Simulation summary

crystal & symmetry & theory & result \\
\hline
monoclinic AtBiCl$_2$ & C2/m, No. 12 & r2SCAN with spin–orbit coupling & valence spin splitting 0.00 meV; valence spin splitting coefficient α 0.00 eV Å; conduction spin splitting 0.00 meV; conduction spin splitting coefficient α 0.00 eV Å \\
monoclinic Cl$_6$Pb$_4$Se & Cm, No. 8 & r2SCAN with spin–orbit coupling & valence spin splitting 120 meV; conduction spin splitting 15 meV; conduction spin splitting coefficient α 0.30 eV Å \\
cubic BaCs$_2$F$_6$Zn & Fm-3m, No. 225 & r2SCAN with spin–orbit coupling & valence spin splitting 0.00 meV; valence spin splitting coefficient α 0.00 eV Å; conduction spin splitting 0.00 meV; conduction spin splitting coefficient α 0.00 eV Å \\
CsLuW2O8 & P2/c & r2SCAN with spin–orbit coupling & valence spin splitting 0.00 meV; valence spin splitting coefficient α 0.00 eV Å; conduction spin splitting 0.00 meV; conduction spin splitting coefficient α 0.00 eV Å \\